Calculated properties

formula & space group & functional & result \\
\hline
SrGa$_3$Ge & I4mm, #107 & r²SCAN & hyperbolic window width ΔE 0.00 eV; CIE 1976 a,b chroma 2; CIELAB L* 82; CIE a* 1; b* -2; lowest plasma energy ħω_p over all polarisations 2.34 eV \\
SrB$_6$ (strontium boride) & Pm$\bar{3}$m, #221 & r²SCAN & hyperbolic window width ΔE 0.00 eV; −ε′/ε″ (633 nm) 0.00 \\